DFT results

Compound	Case	Method	Remark	Result
hydrogenated amorphous silicon carbide (a-SiC:H, 42 at.% H, Si40C44H60 cell)	reaction Si-CH3 + CH3OH → Si-OCH3 + CH4 of one molecule with one Si-CH3 bond, one representative site: d(Si–C) = 1.86 Å, attacked Si neighbors 4 C, leaving C neighbors 3 H + 1 Si, ∠Si–C–X = 107°, 113°, 114° from this bond	PBE0-D3(BJ) on r2SCAN+rVV10 geometries	barely checked against measurements; the glass is a bond-switching model; probably about 0.2 eV too low, to judge by coupled cluster on molecules	saddle-point energy (isolated molecule + pristine glass taken as zero) 2.88 eV; E_act with respect to the molecule's most favorable state next to the bond 2.66 eV
organosilicate glass (SiCOH) with one methyl group to three Si (modelled as Si30C10O55H30)	reaction Si-CH3 + H2S → Si-SH + CH4 of one molecule with one Si-CH3 bond, at one 1.84 Å bond picked for a low transition state, with the attacked Si bonded to 3 O and 1 C, and the leaving C to 3 H and 1 Si at angles of 111°, 111° and 111° to the bond	PBE0-D3(BJ) on r2SCAN+rVV10 geometries	barely checked against measurements; the glass is a bond-switching model; probably about 0.2 eV too low, to judge by coupled cluster on molecules	saddle-point energy (isolated molecule + pristine glass taken as zero) 2.11 eV; E_act with respect to the molecule's most favorable state next to the bond 2.52 eV
amorphous silicon oxycarbide with 9% C and no H (modelled as Si42C10O64)	reaction Si-O + HBr → Si-Br + H-O of one molecule with one Si-O bond, at one 1.67 Å bond picked for a low product, with the attacked Si bonded to 4 O, and the leaving O to 2 Si at an angle of 133° to the bond	r2SCAN+rVV10	barely checked against measurements; the glass is a bond-switching model; probably about 0.2 eV too low, to judge by coupled cluster on molecules	saddle-point energy (isolated molecule + pristine glass taken as zero) 0.27 eV; E_act with respect to the molecule's most favorable state next to the bond 0.81 eV
amorphous Si2N2O with 1.7 NH2, 3.4 OH and 3.4 NH per nm²	etch step (*N)(*O)2Si(NH2) + HF(g) + NH3(g) → (*O)2SiF(NH2) + *NH + NH3(g) (HF breaking the Si-N back bond, with NH3 as the proton's relay), at the Si that starts bonded to O at 1.63, O at 1.64, N at 1.71 and N at 1.72 Å, whose 1.72 Å bond breaks, 1.18 nm² cell	HSE06-D3(BJ)//r2SCAN+rVV10	r2SCAN+rVV10 missed its lab check on barriers; a higher saddle may lie on the way; its edge-sharing tetrahedra may be unusually reactive; one patch of a glass that a learned potential made; one site of one small amorphous model; the surface is metastable, as it has a lower form	E(TS) − E(separated reactants) -0.20 eV; reverse energy barrier ΔE‡ relative to an intermediate 1.00 eV